DFT results

Task: estimate the rev-vdW-DF2 result for SiH3SiH2 adsorbate on the Co/Si-terminated CoSi(100) surface carrying 1.9 C2H5C5H4 per nm² (1.56 nm² of surface per periodic cell).
Answer: q_Bader(ads) -0.04 e, work function shift upon adsorption 0.14 eV and maximum harmonic vibrational wavenumber of the adsorbate 2067 1/cm

Task: estimate the PBEsol on HSE06 geometries result for Al-site Ga complexed with Al-site Li (GaAl–LiAl) in w-AlN (charge -1, spin 1/2, about Cs symmetry, nucleus: N with 3 Al at 1.82 to 1.84 Å and 1 Li at 1.95 Å, 3.36 Å from the atom with the most spin).
Answer: isotropic ¹⁴N hfcc 1.44 MHz, axial part b of the ¹⁴N hyperfine interaction (A∥ = a_iso + 2b) 2.10 MHz, ¹⁴N quadrupole coupling constant e²qQ/h -0.50 MHz and integrated spin magnetization in the atom's Voronoi volume 0.043 electrons

Task: estimate the harmonic transition-state theory on RPBE//rev-vdW-DF2 result for the reaction Ru(chd)(CO)3* → Ru(cyclo[CH2CHCHCHCHCH])(CO)3* + H* on Ru(0001) precovered with 3.8 CO per nm² (1.59 nm² cell, chd: 1,3-cyclohexadiene) (remark: may be too fast, as any rise to the separated fragments isn't counted).
Answer: lg(k_fwd/s⁻¹) at 200 °C 1.5, lg(k_fwd/s⁻¹) at 300 °C 3.7, lg(k_fwd/s⁻¹) at 400 °C 5.3 and log10 of the reactive sticking probability at 300 °C, assuming no blocking by the layer -10.3

Task: estimate the r2SCAN result for orthorhombic MgZnO2 (Pmc2₁) doped with Zr at 3.12% of the Mg sites, i.e. 6.6×10²⁰ Zr per cm³ (atomically ordered alloy, neutral dopants on a regular lattice, r2SCAN cell of the dopant-free crystal, SOC off) (remark: not checked against measurements).
Answer: doping-induced valence band edge shift (aligned at the host cores) -0.011 eV, VBM spectral weight 90 %, proportion of the VBM wavefunction residing on Zr 0.0 %, change in CBM energy due to doping, with the host atom cores as reference -0.078 eV, Bloch character retained by the conduction band edge 98 % and Zr character at the bottom of the conduction band 0.9 %

Task: estimate the r2SCAN molecular dynamics result for one impact of a neutral 50 eV Ar atom on amorphous SiO2 with 1.4 free OH per nm² (incident at 55° from the normal, on a line that passes 1.36 Å from O 3.6 Å below the top and 1.60 Å from O 4.2 Å below the top, slab at 0 K) (remark: not checked against measurements; a longer run might end differently; one trajectory, not a mean; a learned potential made the glass).
Answer: relaxed vertical depth of the Ar left in or on the host, below its highest atom, negative above 0.2 Å, distance from the Ar that stays to the nearest O atom (after relaxing) 3.50 Å, number of unrestored bonds in the slab between the remaining atoms, after relaxing 4 and number of bonds created between the surviving slab atoms after relaxation 4

Q: What does r2SCAN+rVV10 give for polar o-Hf0.75Zr0.25O2 with 3.12% of the cations replaced by Ge (stress-free, one Hf23Zr8GeO64 SQS, homogeneous ferroelectric reversal along the tetragonal-mediated path)?
A: The transition-state volume per cation is 33.37 Å³ and the calculated E_gap (at the transition state) is 4.84 eV.

Q: What does HSE06//r2SCAN+rVV10 give for the reaction HBr(g) → HBr(surface, split or whole) on surface formed by adsorbing HBr on bare GaN(10-10) at an areal density of 3.0 nm⁻² (simulation cell with a 0.99 nm² cross-section parallel to the surface) (remark: not checked against measurements)?
A: The ΔEr averaged over coverage from 0 to this value is -3.10 eV and the incremental reaction energy, averaged from 2.0 per nm² up to this coverage is -2.83 eV.

Q: What does BEEF-vdW on rescaled rev-vdW-DF2 geometries give for a layer of atomic F on the N-terminated ε-TaN(10-11) surface (4.8 F atoms/nm²) (remark: the same calculation in rev-vdW-DF2 missed its lab check on pure metals)?
A: The average binding energy per F with μ_F = E(HF, g) − ½ E(H2, g), negative if exothermic is -2.25 eV.

Q: What does HSE06 at r2SCAN's lattice give for B on Mg's site in MgO (Fm-3m) (charge +1, C3v symmetry, local vibrational mode: the 2nd highest of 3, mostly of atoms other than the defect's B) (remark: its lab check passed, but had no case like this)?
A: The ω_harm is 877 1/cm.

Q: What does HSE06 give for Y on Ti's site in rutile TiO2 (P42/mnm) (charge 0, spin 1/2, about C1 symmetry, nucleus: Ti with 6 O at 1.83 to 2.11 Å, 2.11 Å from the atom with the most spin)?
A: The principal titanium-47 hyperfine parameter closest to zero is 2.68 MHz, the ⁴⁷Ti principal hyperfine coupling constant (intermediate in magnitude) is 3.08 MHz, the ⁴⁷Ti principal hyperfine coupling constant (largest in magnitude) is 3.44 MHz and the core spin-polarisation contribution to the ⁴⁷Ti Fermi contact term is -0.96 MHz.

Q: What does HSE06 ΔSCF on r2SCAN+rVV10 geometries give for a Cl atom (in Cl3Ti; bonded to Ti, and to Zr of the surface) of the adsorbed product of the step TiCl3* → TiCl2* + Cl* (earlier: TiCl4 dissociates at its bond to Cl) on bare monoclinic ZrO2(-111) (coverage 0.75 per nm²) (remark: its lab check passed, but had no case like this; the product may have lower forms)?
A: The Cl 2p3/2 binding energy (referenced to the vacuum level of the adsorbate-free surface, calibrated to one measured line) is 204.44 eV.

Task: estimate the r2SCAN ΔSCF on HSE06 geometries result for a Si atom (bonded to 3 O at 1.60 to 1.62 Å and 1 N at 1.86 Å; 2.4 Å from the defect's centre; 2.6 Å into the amorphous SiO2 from the interface at the Si face (0001) of 4H-SiC) at interstitial H (charge +1; 1.4 Å into the amorphous SiO2 from the interface at the Si face (0001) of 4H-SiC) in a stack of nitrided SiO2 layer on the basal faces of 4H-SiC (remark: atoms' shifts narrowly missed their lab check; one small model of the interface; the frozen core made Si's shifts 12% too large in test molecules; includes this model's interface dipole).
Answer: Si 2p CLS vs. the mean BE inside defect-free 4H-SiC 3.37 eV

Task: estimate the RPBE on rescaled r2SCAN geometries result for a freestanding 1.82-nm-thick (110)-oriented thin film of titanium silicide (TiSi2) (Cmcm) (32 atomic planes thick, silicon outermost on each side, initially 0.40 Å from the silicon plane beneath, conduction along [1-10] at 300 K) (remark: not checked against measurements).
Answer: ballistic conductance divided by width (Gb/W) 4.66 G₀/nm, ballistic electrical conductance divided by cross-section area 0.197 ×10¹⁵ S/m², bulk-normalized ballistic conductance per area 0.826 and relative conductivity σ/σ_bulk (constant-τ approximation, same τ for both) 0.564

Q: What does r2SCAN+rVV10 give for As on the Si site at the coincidence interface between the (110) face of tetragonal MoSi2 and two graphene layers (substitutional solute, most open Si site, 0.71 nm² of interface per solute atom, 4:13 commensurate surface cells, in-plane rotation 13.9°, graphene strained 2.1% and 1.8%) (remark: not checked against measurements; an idealized interface, with no sites tried inside the graphene)?
A: The segregation energy relative to a substitutional site in bulk MoSi2 (negative = favorable segregation) is -0.77 eV.

Task: estimate the r2SCAN result for an O atom (bonded to 3 In at 2.03 to 2.18 Å) in amorphous In2O3 (defect-free, quenched sample 5) (remark: such values missed their lab check; a learned potential made the glass).
Answer: ¹⁷O quadrupole coupling constant (C_Q) 4.37 MHz and electric field gradient asymmetry parameter 0.75

Task: estimate the DD-PBE0 on HSE06 geometries result for Si-site Mg complexed with antisite Si on the C sublattice (MgSi–SiC) in 4H-SiC (4H polytype, charge +3, spin 1/2, on the quasi-cubic site of C and the quasi-cubic site of Si, about Cs symmetry, nucleus: Si with 4 C at 1.82 to 1.97 Å, 1 Mg at 2.39 Å and 3 Si at 2.45 to 2.49 Å, part of the defect, 4.29 Å from the atom with the most spin).
Answer: integrated spin magnetization in the atom's Voronoi volume 0.000 electrons

Task: estimate the TASK on r2SCAN geometries result for InAlP2 (P-4m2) with Sn on 6.25% of the Al sites (6.8×10²⁰ cm⁻³) (ordered alloy, periodic array of neutral dopants, at the undoped r2SCAN lattice, no spin-orbit coupling) (remark: not checked against measurements).
Answer: calculated mean energy of the majority-spin in-gap impurity band above the valence band maximum 2.07 eV, calculated in-gap impurity band minimum above the VBM (majority spin) 1.94 eV, calculated highest energy of the dopant-induced gap band in the majority spin channel with respect to the VBM 2.15 eV, occupied fraction of the impurity-derived majority-spin gap states 100 %, Sn character of the majority-spin in-gap impurity band 29 % and percentage of the dopant-induced majority-spin band in the gap residing on the atoms next to tin 50 %

Task: estimate the HISS result for an O vacancy near the interface of HfO2/SiO2 on Si(001) (model 2) (2.8 Å into the amorphous SiO2 from interface 3, the second interface of SiO2 with HfO2, at a site bonded to 2 Si, Fermi level at the VBM of Si, against O2 molecules) (remark: one site in one model; the carrier is trapped on other atoms nearby; its rebonding leaves an atom further out short of a bond; the defect moves or rebonds away from this site; not converged with the cell's size; not checked against measurements).
Answer: formation energy for a defect charge of +1 7.73 eV

Q: What does r2SCAN give for an O atom (bonded to 3 In; 3.44 Å from the defect) at an O vacancy (charge 0; the missing O was bonded to 4 In; nearest metals In at 1.8 Å, In at 2.0 Å, In at 2.4 Å, In at 2.7 Å and In at 3.9 Å) in amorphous multicomponent oxide with In, Ga and Zn cations in a mole ratio of 10:1:1 (remark: such values missed their lab check; a learned potential made the glass)?
A: The ¹⁷O quadrupole coupling constant (C_Q) is 3.84 MHz and the electric field gradient asymmetry parameter is 0.37.

Task: estimate the r2SCAN+rVV10 result for the clean RuO2(110) surface with an adsorbed Ni_5 cluster (minimum-energy configuration found, non-reacted with the surface) (remark: this method missed its lab check; the slab's magnetism may be an artefact).
Answer: average adatom–adatom binding energy per atom of the cluster, isolated-adatom reference (positive = attractive) 0.64 eV, detachment energy of one atom to an isolated adatom 0.85 eV, ΔE per atom relative to bulk metal 0.84 eV and per-atom atomisation energy of the adsorbed cluster into gas-phase atoms, leaving the clean slab 4.01 eV

Task: estimate the r2SCAN+rVV10//rev-vdW-DF2 result for AlH2(CH2CHCH2)(ads) → AlH(CH2CHCH2)(ads) + H(ads) on Al-terminated Ni2Al3(10-11) (remark: the same calculation in rev-vdW-DF2 missed its lab check; the barrier may be too low, as DFT didn't follow the whole path).
Answer: activation energy (Ea) relative to the adsorbed reactant state 0.71 eV and ETS relative to the gas-phase reactant -2.20 eV

Task: estimate the rev-vdW-DF2 with HSE06 band edges result for In-site C (CIn) in indium aluminum phosphide (InAlP2) (P-4m2) (using elemental reference phases for the atomic chemical potentials) (remark: not checked against measurements).
Answer: E_form (EF at midgap) 4.01 eV and favoured charge state with the Fermi energy at the middle of the band gap 1 e

Q: What does r2SCAN+rVV10 on rev-vdW-DF2 geometries give for an ordered monolayer of the aminosilane C12H29NSi (O-H* + R-SiMe2(NMe2) → O-SiMe2R* + HNMe2, R = octyl) on Si(111), with one OH on each top Si atom (remark: this kind of calculation missed its lab check; at one density or more, includes a rearrangement of the surface)?
A: The molecular areal density of lowest energy per molecule (candidates 2.23, 2.61 and 3.13) is 2.61 molecules/nm².

Task: estimate the HISS result for substitutional Zn on an Al site near the amorphous Al2O3/amorphous InGaZnO4 interface (layer: amorphous Al2O3, distance from interface 1: 0.9 Å, bonded atoms: 4 O) (remark: one site in one model; shallow levels aren't counted; includes a wider rearrangement of the stack).
Answer: stable charge state at the a-InGaZnO4 VBM 1 e and q at EF = E_CBM of amorphous InGaZnO4 -1 e